Simulation summary

Q: What does HSE06 give for B on O's site in cubic La2O3 in Ia-3?
A: The distance from the B atom to its nearest neighbour, O (charge +1) is 1.39 Å, the displacement of the B atom from the lattice site (charge +1) is 2.51 Å, the distance from the B atom to its nearest neighbour, O (charge 0) is 1.44 Å, the displacement of the B atom from the lattice site (charge 0) is 1.93 Å, the distance from the B atom to its nearest neighbour, O (charge -1) is 1.55 Å and the displacement of the B atom from the lattice site (charge -1) is 1.92 Å.